DFT results

r2SCAN predicts that Zn6Ni3FeV2 (I4mm, tetragonal) (remark: doubtful) has a magnetic moment of 0.24 μB/atom.
LDA predicts that an Ag3Ti2(110) slab (P4/nmm, tetragonal) (9.4 Å film) has a magnetic moment of 0.22 μB/atom.
r2SCAN+rVV10 gives a 2D sheet of Nb2FeS6 (C2/m, monoclinic) (1 layer) a magnetic moment of 0.28 μB/atom.
PBEsol+U+SOC gives a NiEuSi2(001) slab (Cmcm, orthorhombic) (4.0 Å film) (remark: not the ground state) a magnetic moment of 1.83 μB/atom.
HSE06 predicts that an α-Co(0001) slab (P63/mmc, hexagonal) (13.9 Å film) (remark: doubtful: the cells may be in different spin or electronic states, so their differences needn't come from the stated change) has a magnetic moment of 1.85 μB/atom.
PBEsol gives a Ta2Cr2C3(001) slab (C2/m, monoclinic) (9.7 Å film) a magnetic moment of 0.14 μB/atom.
HSE06 gives Co2MnFe6 (R-3, rhombohedral) a magnetic moment of 2.82 μB/atom.
HISS gives MnScSi (P4/nmm, tetragonal) a magnetic moment of 1.29 μB/atom.